First-principles data

Task: estimate the DFT (r2SCAN) result for Cs2AuI [P4/mmm] (remark: without LO-TO splitting).
Answer: highest zone-center phonon frequency 71 cm-1

Q: What does hybrid DFT (HSE06) give for InGeTe2 [R-3m] (+1% uniaxial strain along [1-100]) (remark: without LO-TO splitting)?
A: The highest zone-center phonon frequency is 149 cm-1.